Task: estimate the r2SCAN meta-GGA result for SrNiSn₂Ge in I4mm, tetragonal.
Answer: density of states within about 0.2 eV of the Fermi energy 0.291 states/eV per atom, isotropic shear modulus μ (Hill approximation) 36.46 GPa, modulus of elasticity (Hill average) 93.17 GPa, elastic stiffness constant C11 114.3 GPa, elastic stiffness constant C12 45.43 GPa and elastic stiffness constant C13 47.14 GPa

Q: What does r2SCAN+rVV10 give for HgMg4Te5 in R3m?
A: The calculated smallest valence-to-conduction band gap at the same k-point is 1.134 eV.

Task: estimate the HSE06 hybrid DFT result for La₂InTe in R3̄m, rhombohedral.
Answer: density of states within about 0.2 eV of the Fermi energy 0.404 states/eV per atom, ⟨vF⟩ 5.667 10⁵ m/s, isotropic shear modulus μ (Hill approximation) 22.61 GPa, modulus of elasticity (Hill average) 58.96 GPa, elastic stiffness constant C11 77.18 GPa and elastic stiffness constant C12 25.67 GPa

Task: estimate the r2SCAN meta-GGA result for Nb6GaCo in Pm-3.
Answer: average volume per atom 16.7 Å³ per atom

Q: What does r2SCAN meta-GGA give for SrY₂S₄ in P2/m, monoclinic?
A: The average volume per atom is 27.2 Å³ per atom.

Task: estimate the rMS-RPBEl result for Ba₂BiAsO₆ in Fm3̄m, cubic (remark: doubtful).
Answer: hole eff. mass (directional harmonic avg.) 0.708 m_e

Q: What does revTPSS give for Sr₆TaO₈ in Fm3̄m, cubic (biaxial ε∥ = -2%, (001) plane)?
A: The density of states within about 0.4 eV of the Fermi energy is 0.308 states/eV per atom.

Q: What does DFT (PBEsol) give for CdTiGa2 in P4/mmm?
A: The density of states within about 0.2 eV of the Fermi energy is 0.351 states/eV per atom, the ⟨vF⟩ is 6.068 10⁵ m/s, the isotropic shear modulus μ (Hill approximation) is 54.40 GPa, the modulus of elasticity (Hill average) is 139.2 GPa, the elastic stiffness constant C11 is 172.2 GPa and the elastic stiffness constant C12 is 73.12 GPa.

Q: What does DFT-LDA give for Xe in Fm3̄m, cubic?
A: The electron effective mass is 0.33 m_e.

Task: estimate the HSE06 hybrid DFT result for Na₄LiI₅ in R3̄m, rhombohedral (under biaxial strain of +2% in the (112̄0) plane, other dimensions fixed).
Answer: calculated smallest valence-to-conduction band gap at the same k-point 4.559 eV, strain energy 2.959 meV per atom and average in-plane stress (tensile positive) 0.702 GPa

Q: What does DFT (PBEsol) give for Mg₄BiSe₂Cl in I4/mmm, tetragonal?
A: The hole eff. mass (directional harmonic avg.) is 0.427 m_e.

Task: estimate the HSE06 hybrid DFT result for GaBr₂I in P6₃/mmc, hexagonal (remark: doubtful: it includes the strain energy of another functional's geometry).
Answer: formation energy per atom -0.37 eV atom⁻¹

Task: estimate the WC result for Sr₂Ca₂Sb₂Se in I4/mmm, tetragonal (using the Ba₂Ca₂Sb₂Se cell parameters).
Answer: calculated band gap 0.99 eV

Q: What does SevenNet-0 (machine-learned potential) give for Ti₃Sn in Pm3̄m, cubic (biaxial ε∥ = +1.6%, (001) plane)?
A: The strain energy is 1.802 meV per atom and the average in-plane stress (tensile positive) is 0.967 GPa.

Task: estimate the DFT (PBEsol) result for BeZn₆Se₇ in R3m, rhombohedral.
Answer: frequency of the lowest Γ-point optical mode (negative values denote imaginary frequencies) 30.04 cm^-1, average high-frequency dielectric constant 7.195 and long-wavelength index of refraction (isotropic average) 2.682

Q: What does DFT (PBEsol) give for Au2AgCu2In in P3m1?
A: The crystallographic density Dx is 12.84 g/cm³, the average distance from each atom to its closest neighbor is 2.665 angstrom, the a is 4.461 angstrom, the unit cell dimension c is 5.582 angstrom and the d_avg (Au site to first-shell neighbours) is 2.874 angstrom.